Computed values

formula  space group  system  method  remark  result
HfGe4SiN8  R3m  C substituting for N (next to 1 Si), 1 in 32  MACE-MPA-0 (machine-learned potential)  -  substitution energy E_sub 2.29 eV
Au4MgYZn2  R-3m, No. 166  yttrium-site lutetium, 1 in 4  PBEsol  -  substitution energy E_sub 0.18 eV
Cu3Sr3Zn8  Immm, No. 71  -  MS0  doubtful: it includes the strain energy of another functional's geometry  ΔEf -0.16 eV atom⁻¹
Tl3SbAs2Te6  C2/m  -  PBEsol  doubtful: the gap is so narrow that the bands may be inverted  conduction-band effective mass 0.08 mₑ
Bi3Ga2SbTe9  Cm, No. 8  -  MS1  doubtful: the gap is so narrow that the bands may be inverted  conduction-band effective mass 0.54 mₑ
GaPt5Zn4 (101)  P4/mmm, No. 123  11.2 Å film  vdW-DF2  -  calculated band gap 0.00 eV
Nb3Rh  Pm-3n  Li substituting for Rh, 1 in 8  r2SCAN  -  near-Fermi-level density of states (DOS, window half-width ≈ 0.4 eV) 0.835 states/eV per atom
CuFePd2  -  slab cut parallel to the (100) plane, about 8 Å thick ({110} on the underlying tetragonal axes), with Zn for the outermost Cu  r2SCAN  -  E_vac − EF 4.52 eV
MgZrN2  I41/amd  (110) surface, 14.1 Å film  PBEsol  -  surface energy γ 2.66 J m-2
In3Se4  C2/m, No. 12  -  PET-OMat-S (machine-learned potential)  -  lowest zone-center optical phonon frequency (negative if imaginary) 46.40 cm⁻¹
O4ScY  Cm, No. 8  yttrium-site titanium, 25% Ti  r2SCAN  -  total spin moment per cell 1 μ_B; largest on-site spin moment 0.232 μ_B
C3Nb2Zr  Immm, No. 71  -  PET-OMAD-S (machine-learned potential)  -  ΔEf -0.76 eV atom⁻¹